Calculated properties

Task: estimate the transition-state theory on HSE06-D3(BJ)//r²SCAN+rVV10 with a CCSD(T) cluster correction result for the reaction O-H* + AlMe3 → O-AlMe2* + CH4 (first ligand exchange) on 2×1-reconstructed silicon (100) surface with each dimer capped by one OH and one H, every OH at the same end along the row (1.18 nm² cell) (remark: r2SCAN+rVV10 missed its lab check on barriers).
Answer: log10 reaction rate (s⁻¹ per free site, from the gas, 1 Torr, 400 °C) 4.5, log10 of the rate constant (s⁻¹) for reaction from the adsorbed state at 100 °C 4.4, log10 of the rate constant (s⁻¹) for reaction from the adsorbed state at 200 °C 6.5, log10 of the rate constant (s⁻¹) for reaction from the adsorbed state at 300 °C 7.9 and log10 of the rate constant (s⁻¹) for reaction from the adsorbed state at 400 °C 8.8

Task: estimate the transition-state theory on ωB97M-V//r²SCAN+rVV10 result for the reaction O-H* + HfBr4 → O-HfBr3* + HBr (first ligand exchange) on silanol-terminated SiO₂(101) in the α-cristobalite structure, α_OH = 4.9 OH/nm² (single silanols only) (1.63 nm² cell) (remark: r2SCAN+rVV10 missed its lab check on barriers; a lower path may exist).
Answer: base-10 logarithm of the per-site rate (s⁻¹, per free site) of barrier crossing from the gas at 1 Torr and 200 °C 3.8, base-10 logarithm of the per-site rate (s⁻¹, per free site) of barrier crossing from the gas at 1 Torr and 300 °C 3.0, base-10 logarithm of the per-site rate (s⁻¹, per free site) of barrier crossing from the gas at 1 Torr and 400 °C 2.5, log10 of the rate constant in s⁻¹ from the adsorbed state at 100 °C 3.1, log10 of the rate constant in s⁻¹ from the adsorbed state at 200 °C 5.1 and log10 of the rate constant in s⁻¹ from the adsorbed state at 300 °C 6.4